Computed values

Crystal & Case & Theory & Ru–C separation for the bond that undergoes scission in the reaction [Å] & Mayer bond order for the ruthenium–carbon bond that undergoes cleavage in the reaction & r_Ru–Si (bond formed during the reaction) [Å] & Ru–Si Mayer BO (bond made in the reaction) & r_Si–C (bond formed during the reaction) [Å] & Si–C Mayer BO (bond made in the reaction) \\
\hline
the transition state of the gas-phase insertion Ru(CH3)Cp(CO)2 + SiF2 → Ru(SiF2CH3)Cp(CO)2 & singlet path, step 1 of 2 & ωB97X-D3(BJ) & 2.19 & 0.82 & 2.56 & 0.62 & 2.59 & 0.19 \\